First-principles data

Compound	Case	Theory	Remark	Result
the reaction Ru(PhEt)(chd)* → Ru(cyclo[C(CHCH3)CHCHCHCHCH])(chd)* + H* on Ru(0001) precovered with 5.0 O per nm²	1.59 nm² cell, PhEt: ethylbenzene, chd: 1,3-cyclohexadiene	RPBE//rev-vdW-DF2	the reactant is unbound in this method, so this means little	activation barrier from the adsorbed reactant 0.59 eV
CH₃CHOH* → CH₃CHO* + H* on Cu(111)	-	optB88-vdW//rev-vdW-DF2	the same calculation in rev-vdW-DF2 missed its lab check	activation barrier from the adsorbed reactant 0.69 eV
RhCl(PF₃)₂(ads) → Rh(PF₃)₂(ads) + Cl(ads) on Rh(111) at a CH₃ precoverage of 6.4 nm⁻²	surface cell area 1.57 nm²	r2SCAN+rVV10//rev-vdW-DF2	the same calculation in rev-vdW-DF2 missed its lab check on clean surfaces' barriers; the saddle has no imaginary mode on a rigid slab; the slab's lower magnetic state isn't used	activation barrier from the adsorbed reactant 0.32 eV; energy of the transition state relative to the gas-phase reactant -2.77 eV; energy of the transition state less that on the clean surface, both relative to the gas 0.89 eV
the reaction cyclo[CH2CH2CH2CHCHCH]* → chd* + H* on Si-terminated tetragonal WSi2(112)	chd: 1,3-cyclohexadiene	r2SCAN+rVV10//rev-vdW-DF2	the same calculation in rev-vdW-DF2 missed its lab check; the barrier may be too low, as DFT didn't follow the whole path	activation barrier from the adsorbed reactant 0.84 eV
Al(C₂H₅)Br₂* → Al(C₂H₅)Br* + Br* on the Al-terminated Al₃Ti(110) surface	-	optB88-vdW//rev-vdW-DF2	the same calculation in rev-vdW-DF2 missed its lab check; the top lies below the separated reactants or products	activation barrier from the adsorbed reactant 0.11 eV; energy of the transition state relative to the gas-phase reactant -1.82 eV
HCOOH* → CHOH* + O* on Ni(111)	-	optB88-vdW//rev-vdW-DF2	the same calculation in rev-vdW-DF2 missed its lab check	activation barrier from the adsorbed reactant 1.08 eV; energy of the transition state relative to the gas-phase reactant 0.37 eV
reaction Ir(EtCp)(chd)* → Ir(cyclo[C(CHCH3)CHCHCHCH])(chd)* + H* on Ir(211)	chd: 1,3-cyclohexadiene	r2SCAN+rVV10//rev-vdW-DF2	the same calculation in rev-vdW-DF2 missed its lab check; the saddle is mainly another motion than the bond's breaking	activation barrier from the adsorbed reactant 0.26 eV; energy of the transition state relative to the gas-phase reactant -5.43 eV
the reaction CH3N(C)CH2CH2NCH2* → CH3N(C)CH2CH2NCH* + H* on Al/Ni-terminated NiAl(110)	-	RPBE//rev-vdW-DF2	-	activation barrier from the adsorbed reactant 0.63 eV